When an added Ag atom in a-TiO2 (q = +1 e, averaged over the simulation cells) is calculated with RPA on r²SCAN's orbitals (remark: not checked against measurements; a learned potential made the glass; a lower path may be missing; from 1 of 3 cells), the E_m − E_m(r2SCAN) for migration 10 Å from the lowest site is 0.11 eV.